Computed values

Task: estimate the transition-state theory on ωB97M-V//r2SCAN+rVV10 result for the etch step (*O)2Si(OH)2 + HF(g) → (*O)2SiF(OH) + H2O(g) (HF replacing OH, with a neighbouring group of the surface as the proton's relay) on amorphous SiO2 with 4.1 OH per nm² (at a site where one Si atom starts bonded to O at 1.60, O at 1.63, O at 1.64, O at 1.64 Å, 1.45 nm² cell) (remark: r2SCAN+rVV10 missed its lab check on barriers; one patch of a glass that a learned potential made; one site of one small amorphous model; the surface is metastable, as it has a lower form).
Answer: log10 of the pseudo-first-order rate constant in s⁻¹ per free site, from the gas at 1 Torr and 250 °C -0.7, log10 of the pseudo-first-order rate constant in s⁻¹ per free site, from the gas at 1 Torr and 600 °C 0.2, log10 of the rate coefficient in s⁻¹ for crossing the activation barrier from the adsorbed state, 25 °C -3.8, log10 of the rate coefficient in s⁻¹ for crossing the activation barrier from the adsorbed state, 250 °C 2.6 and log10 of the rate coefficient in s⁻¹ for crossing the activation barrier from the adsorbed state, 600 °C 6.0

Task: estimate the transition-state theory on ωB97M-V//r2SCAN+rVV10 result for the ligand transfer F* + SiCl4 → Cl* + SiFCl3, which hands Cl to a top Ti atom (originally bonded to 4 O and 2 F) on fluorinated anatase TiO2 (101) slab with 10.3 F atoms per square nanometre (1.16 nm² cell) (remark: r2SCAN+rVV10 missed its lab check on barriers).
Answer: log10 of the pseudo-first-order rate constant in s⁻¹ per free site, from the gas at 1 Torr and 150 °C -13.4, log10 of the pseudo-first-order rate constant in s⁻¹ per free site, from the gas at 1 Torr and 250 °C -10.7, log10 of the pseudo-first-order rate constant in s⁻¹ per free site, from the gas at 1 Torr and 350 °C -8.8, log10 of the rate coefficient in s⁻¹ for crossing the activation barrier from the adsorbed state, 150 °C -6.1, log10 of the rate coefficient in s⁻¹ for crossing the activation barrier from the adsorbed state, 250 °C -2.8 and log10 of the rate coefficient in s⁻¹ for crossing the activation barrier from the adsorbed state, 350 °C -0.5

Q: What does transition-state theory on rev-vdW-DF2//r2SCAN+rVV10 give for the reaction N-AlMe(OiPr)* + NH2 → N-Al(OiPr)(CH2)* + NH3 (hydrogen abstraction by a radical; following N-H* + AlMe2(OiPr) → N-AlMe(OiPr)* + CH4; the grafted Al is bonded to one N and one NH2 of the surface) on AlN(10-10), with one NH2 on each top Al and one H on each top N (0.93 nm² cell) (remark: not checked against measurements)?
A: The log_10 r for barrier crossing from the gas phase (r in s⁻¹ per unoccupied site, p = 1 Torr, T = 400 °C) is 4.9.

Task: estimate the transition-state theory on HSE06-D3(BJ)//r2SCAN+rVV10 with a ωB97M-V cluster correction result for the etch step (*Si)(*SiH)2SiF + HF(g) → (*Si)(*SiH)SiF2 + *SiH2 (HF breaking the Si-Si chain bond) on (110) surface of silicon with every outermost atom terminated by a single hydrogen atom (1.25 nm² cell) (remark: r2SCAN+rVV10 missed its lab check on barriers).
Answer: common logarithm of the rate in s⁻¹ per empty site for crossing the barrier from the gas at 1 Torr and 25 °C -26.0, common logarithm of the rate in s⁻¹ per empty site for crossing the barrier from the gas at 1 Torr and 250 °C -13.6, common logarithm of the rate in s⁻¹ per empty site for crossing the barrier from the gas at 1 Torr and 600 °C -6.8, log₁₀[k(25 °C)/s⁻¹] for reaction from the adsorbed complex -20.8 and log₁₀[k(250 °C)/s⁻¹] for reaction from the adsorbed complex -6.8

Q: What does transition-state theory on HSE06-D3(BJ)//r2SCAN+rVV10 give for the reaction SiHCl3(g) → SiHCl2* + Cl* (dissociative adsorption) at the two atoms of one dimer (bare Si and bare Si) on Si0.5Ge0.5(001) 2×1 surface with spectator H adatoms away from the reaction site (2.46 nm² cell) (remark: r2SCAN+rVV10 missed its lab check on barriers; one random arrangement of the alloy)?
A: The lg(r/s⁻¹) per free surface site, gas → TS, 1 Torr, 400 °C is 3.1, the lg(r/s⁻¹) per free surface site, gas → TS, 1 Torr, 600 °C is 2.7, the lg(r/s⁻¹) per free surface site, gas → TS, 1 Torr, 800 °C is 2.5, the lg(r/s⁻¹) per free surface site, gas → TS, 1 Torr, 1000 °C is 2.4, the lg(k/s⁻¹), adsorbed state → TS, at 400 °C is 10.0 and the lg(k/s⁻¹), adsorbed state → TS, at 600 °C is 10.4.

Task: estimate the transition-state theory on ωB97M-V//r2SCAN+rVV10 result for the reaction SiH2Cl2(g) + H* → SiHCl2* + H2(g) (exchange with a surface group; the two bonds swap partners) at a surface Ge atom on H/Ge(111) (1.25 nm² cell) (remark: not checked against measurements).
Answer: lg(r/s⁻¹) per free surface site, gas → TS, 1 Torr, 300 °C -18.5, lg(r/s⁻¹) per free surface site, gas → TS, 1 Torr, 400 °C -15.4, lg(r/s⁻¹) per free surface site, gas → TS, 1 Torr, 500 °C -13.1, lg(k/s⁻¹), adsorbed state → TS, at 300 °C -9.7, lg(k/s⁻¹), adsorbed state → TS, at 400 °C -6.4 and lg(k/s⁻¹), adsorbed state → TS, at 500 °C -4.0